DFT results

PBEsol gives CaCoNi2Ga4 (space group R-3m, #166) (under biaxial strain of -1.5% in the (10-10) plane) a V/N of 15.1 A^3/atom.